one I atom filling a monovacancy 0.3 Å beneath the Ru(10-11) surface, I moves off-site on relaxation by rev-vdW-DF2 -> I z-coordinate relative to the top atoms of the clean slab (positive towards vacuum) 1.27 angstrom, distance of I from the ideal lattice position 1.57 angstrom, nearest-neighbor I–Ru distance 2.83 angstrom, atoms-in-molecules (AIM) charge of iodine -0.17 e, maximum host-atom displacement 0.06 angstrom
β-Ga2O3, Ir_Ga center, octahedral Ga position, charge q = 0, defect density 1e20 cm⁻³, isotropic average by HSE06 (partly with r2SCAN force constants) + T-matrix and Boltzmann transport (remark: the same calculation in r2SCAN missed its lab check) -> k_L (T = 300 K, boundary scattering length 20 nm) 5.34 W/(m K), k_L (T = 300 K, boundary scattering length 100 nm) 8.37 W/(m K), k_L (T = 300 K, boundary scattering length 1000 nm) 12.3 W/(m K)
bare Mo(110) surface, surface Mo atom (bonded to 10 Mo, and to O of the adsorbate; 0.1 Å above the adsorbate-free surface's top heavy atom; one of 3 alike) beside intact adsorbed Si(nPr)(OMe)3, surface coverage 0.65 nm⁻² by RPBE ΔSCF on r2SCAN+rVV10 geometries (remark: its lab check passed, but had no case like this; at best metastable, as a reacted form is lower) -> E_B(Mo 3d5/2) (E_F = 0, calibrated to one experimental line) 227.78 eV, ΔE_B(Mo 3d5/2) relative to the substrate line -0.11 eV
the gas-phase dissociative ionization e⁻ + La(NMe2)2(OH) → La(NMe2)(OH)⁺ + NMe2 + 2 e⁻ by B2GP-PLYP-D3(BJ)//ωB97X-D3(BJ) (remark: not checked against measurements) -> minimum energy thermochemically required for the reaction at 0 K 8.11 eV
amorphous 2:1:3 indium-gallium-zinc oxide, Zn atom (bonded to 4 O at 1.92 to 2.03 Å), non-defective cell, melt-quench realization 7 by DFT-r2SCAN (remark: such values missed their lab check; a learned potential made the glass) -> QCC C_Q for Zn-67 24.1 MHz, η_Q 0.72
Si-H bond of SiH2(SiH3)-H, a cluster model of Si, cleaved in water by HF with H3O⁺, with 3 extra waters treated explicitly, 1 mol L⁻¹ preassembled etchant, direct pathway involving no adduct by LC-ωPBE-D3(BJ)/SMD//B3LYP-D4 (remark: this method missed its lab check; the change with temperature is unreliable) -> per-bond log10 TST rate (rate in s⁻¹) for 1 M preassociated etchant at T = 80 °C -3.5
H-terminated Si(111) (one H per surface Si atom), etch step (*Si)SiI3 + HF(g) → *SiH + SiI3F(g) (HF breaking the last Si-Si back bond), cell area 1.15 nm² by r2SCAN+rVV10 (remark: its k-points omit Γ, so the gap may be too wide) -> vacuum-referenced highest occupied eigenvalue of the slab prior to the step -5.29 eV, pre-reaction lowest unoccupied energy level of the slab with respect to vacuum -3.86 eV, top of the slab's occupied states relative to vacuum at the end of the step, with any evolved gas removed -5.05 eV
Ge interstitial in a-Ta3N5, +2 charge state, Fermi level at the middle of the gap, averaged over supercells using the most stable site in each by HSE06 on r2SCAN geometries (remark: not checked against measurements; a learned potential made the glass; charge or spin leaves the guest in some cells) -> dissolution energy with respect to a free Ge atom -4.76 eV
reaction [VO(H2O)5]²⁺ + NH2OH ⇌ [VO(NH2OH)(H2O)4]²⁺ + H2O in aqueous solution, ligand, in any protonation state: hydroxylamine by LC-ωPBE-D3(BJ)/SMD//B3LYP-D4 with no outer waters (remark: the same calculation in ωB97M-V/SMD missed its lab check; the method's mean absolute error on like measurements is 10.4 log units) -> log10 of the association constant at 25 °C 6.0
α-Al2O3, (Cl_O + Zr_Al) complex, charge +1, spin 1/2, about C1 symmetry, nucleus: Al with 5 O at 1.77 to 2.03 Å and 1 Cl at 2.13 Å, 4.09 Å from the atom with the most spin by r2SCAN on HSE06 geometries (remark: the sign means little, as η is near 1) -> aluminum-27 nuclear quadrupole coupling eQV_zz/h -5.63 MHz
gas-phase reaction W(CO)5(PF3) → W(CO)4(PF3) + CO by PBE0-D3(BJ) (remark: this method missed its lab check) -> ΔrS(298 K, 1 bar) 161 J/(mol K)
reaction AlH2(acac)* → AlH(acac)* + H* on Al/Cu-terminated θ-CuAl2(101), acac: acetylacetonate by harmonic transition-state theory on RPBE//rev-vdW-DF2 (remark: the surface itself rearranges) -> base-10 logarithm of the forward reaction rate constant in s⁻¹ at 200 °C 11.9, base-10 logarithm of the forward reaction rate constant in s⁻¹ at 300 °C 12.1, base-10 logarithm of the forward reaction rate constant in s⁻¹ at 400 °C 12.2, 300 °C reverse rate constant per site at unit coverages, log10(k/s⁻¹) 9.0, log10 γ at 300 °C, γ = reaction probability per gas-surface collision -8.6
interstitial O defect in the near-interface region of an Al2O3/4H-SiC(0001) stack, 5.2 Å into the amorphous Al2O3 from interface 2, the C face, (000-1), of 4H-SiC against Al2O3, bonded to 2 Al at charge 0, bonded to 3 Al at charge -2, Fermi level at the VBM of 4H-SiC, against O2 molecules by HISS (remark: one site in one model; its depth differs with its charge; not checked against measurements) -> E_f (q = -2) 1.40 eV
NH2/NH-terminated β-Si3N4(0001) (6.0 NH2 nm⁻², 6.0 NH nm⁻²), band of the antisymmetric Si-N stretch of N bonded to Hf and two Si (one mode per cell) at the reacting site before the step N-HfCl(NH2)2* + NH3 → N-Hf(NH2)3* + HCl (earlier: HfCl4 binds at N-H and loses Cl as HCl, then NH3 replaces the grafted group's Cl with NH2, releasing HCl (twice)), 1.5 nm² surface cell by DFT-PBEsol (remark: not checked against measurements) -> IR intensity per cell with the field normal to the surface 51 km/mol
C in Fd-3m, no. 227, (Al_C + N_C) complex, Q = -1, S = 1/2, point group ~Cs by DD-PBE0 on HSE06 geometries -> total spin-up minus spin-down population of the Al atoms 0.00 electrons, total spin-up minus spin-down population of the C atoms 0.79 electrons, total spin-up minus spin-down population of the N atoms 0.21 electrons
4H-SiC, (N_C + V_Si) complex, C_h–Si_k site pair, total magnetization 1 μ_B (q = -2) and 0 μ_B (q = -3) by DFT-HSE06 (remark: such barriers missed their lab check, and real ones can be far lower) -> classical thermal barrier for electron capture from the 1D configuration-coordinate model, starting charge state -2 0.00 eV, activation barrier for capture of an electron at charge -2, Marcus model 0.00 eV